First-principles data

With hybrid DFT (HSE06), we obtain for a (100)-oriented surface of ScBiS3 (space group P2_1/m) (12.2 Å film) a computed Eg of 1.5 eV.
Calculations on In4Ga2SbP5 (space group C2) with PET-OMAD-S (machine-learned potential) yield a shear modulus (VRH average) of 30.50 GPa, a Hill Young's modulus EH of 78.80 GPa, a largest normal-mode wavenumber at the simulation cell's Brillouin-zone center of 340.0 cm-1, an alloy formation enthalpy from the P-4m2 parent compounds In2GaP3 and In2GaSb3 of 25.13 meV per atom, a polycrystalline Poisson's ratio ν (Hill average) of 0.292 and an empirical-model Hv of 4.605 GPa.
With SG4, we obtain for a (101)-oriented surface of Y3Pt2Ni (space group P4/mmm) (13.0 Å film) (remark: doubtful: it includes the strain energy of another functional's geometry) a surface energy γ of 1.6 J/m^2.
With DFT-PBEsol, we obtain for the (100) surface of Cu2SiSe3 (space group Cmc21) (17.2 Å film) a surface energy γ of 0.2 J/m^2.